When tetragonal Pt7InSb2 [I4/mmm] is calculated with r2SCAN+rVV10, the formation energy is -0.4 eV per atom.
We ran r2SCAN+U on monoclinic CuV5O12 [C2/m] and found that its formation energy is -2.2 eV per atom.
We ran r2SCAN meta-GGA on PaVO5 [Pbcm] and found that its formation energy is -3.2 eV per atom.
We ran r2SCAN+rVV10 on rhombohedral Sr2GaSbO6 [R-3] and found that its formation energy is -2.6 eV per atom.
We ran r2SCAN meta-GGA on orthorhombic CdGaON [Pca21] and found that its formation energy is -0.9 eV per atom.
When cubic Ca4S3 [Pm-3m] is calculated with rev-vdW-DF2, the formation energy is -1.9 eV per atom.
When FeCo5 [P-3m1] is calculated with r2SCAN meta-GGA, the formation energy is -0.1 eV per atom.
We ran r2SCAN+rVV10 on tetragonal Y5BiP4 [I4/m] and found that its formation energy is -1.7 eV per atom.